We ran DFT (LDA) on the Zr$_{4}$TiZn$_{5}$(110) surface in P4/mmm, no. 123 (4.6 Å film) (remark: doubtful: it includes the strain energy of another functional's geometry) and found that its γ$_{surf}$ is 1.98 J m-2.
When a neutral molybdenum-on-tungsten antisite (MoW) in WMo$_{7}$ in P4/mmm, no. 123 (32-atom cell, W-rich) is calculated with mBEEF (remark: doubtful: it includes the strain energy of another functional's geometry), the formation energy E$_{f}$ is 0.04 eV.
We ran DFT (r2SCAN) on the B$_{4}$P$_{2}$AsSb(010) surface in Cm, no. 8 (8.4 Å film) and found that its E$_{vac}$ − E$_{CBM}$ is 4.82 eV.
We ran SOGGA on the (0001) surface of Co2Ni3Cu in P-3m1 (6.1 Å film) and found that its density of electronic states g(E) within roughly 0.2 eV on either side of the Fermi level is 1.416 states/eV per atom and its maximum site-projected spin moment is 1.778 μ_B.
When the (110) surface of VMn2As in Fm-3m (4.0 Å film) is calculated with DFT (r2SCAN) (remark: doubtful), the computed band gap E$_{g}$ is 0.00 eV.
We ran DFT (r2SCAN) on ScCu$_{2}$Si in Cmcm, no. 63 and found that its lattice parameter a is 3.845 Å, its unit-cell edge length b is 9.475 Å, its unit cell dimension c is 6.362 Å, its crystallographic density D$_{x}$ is 5.735 g/cm^3, its mean nearest-neighbour distance is 2.488 Å and its closest atom–atom distance is 2.410 Å.
When lead at the germanium position (PbGe) (site 2 of 2) in La$_{5}$Ge$_{2}$Sb in Fmmm, no. 69 (1 in 8) is calculated with DFT (r2SCAN), the lattice parameter a is 11.89 Å, the unit-cell edge length b is 11.91 Å, the unit cell dimension c is 14.09 Å, the average distance from the dopant site to its 9 nearest neighbors is 3.327 Å and the relative change in mean atomic volume is 0.887 %.
We ran HSE06@PBE on WZ aluminum arsenide and found that its computed band gap E$_{g}$ is 2.36 eV. As measured, AlAs (F-43m) has a band gap of 2.2 eV (0 K).
We ran hybrid DFT (HSE06) on a neutral vacancy on the scandium sublattice (VSc) in Mg$_{7}$Sc in Fm-3m, no. 225 (64-atom cell, Sc-rich) (remark: doubtful: it includes the strain energy of another functional's geometry) and found that its formation energy E$_{f}$ is 0.96 eV.
When Cu$_{2}$AlBS$_{4}$ in I-4, no. 82 is calculated with DFT (r2SCAN), the formation energy is -0.72 eV atom⁻¹.
We ran HSEsol on a neutral vacancy on the barium sublattice (VBa) in BaHfP$_{2}$ in R-3m, no. 166 (28-atom cell) and found that its density of electronic states g(E) within roughly 0.4 eV on either side of the Fermi level is 0.255 states/eV per atom.
We ran DFT-PBEsol on a neutral Ni vacancy (site 3 of 3) in Ca2Ni3P4 in P-4m2 (36-atom cell, from the pure elements) and found that its formation energy E$_{f}$ is 1.50 eV.